Computed values

* CsAgO (I4/mmm): PBE+D4 computed minimum vertical band gap 1.503 eV
* NaAs (P212121, #19), at a pressure of 3 GPa: DFT-LDA (remark: doubtful: the cell may not be fully relaxed) computed minimum vertical band gap 0.613 eV
* Al3P2As (P3m1, #156), under uniaxial strain of -3.6% in the [0001] direction, other dimensions fixed: HSE06@PBE computed minimum vertical band gap 3.013 eV
* Ag2PbAsI (P3m1), +1.5% biaxial strain in the (0001) plane: PBE+D3 computed minimum vertical band gap 0.567 eV
* AlGa3In2N6 (Cm, #8), (100) in-plane biaxial strain of +1.2%: DFT (PBE) computed minimum vertical band gap 0.943 eV
* TaGaSr2O6 (I4/m, #87): DFT-LDA computed minimum vertical band gap 3.989 eV
* HfGe2SiO8 (P3, #143), (0001) in-plane biaxial strain of +1.2%: HSE06@PBE computed minimum vertical band gap 5.331 eV
* LaPbBaPO6 (F-43m, #216), (001) in-plane biaxial strain of +3%: DFT (PBEsol) computed minimum vertical band gap 2.642 eV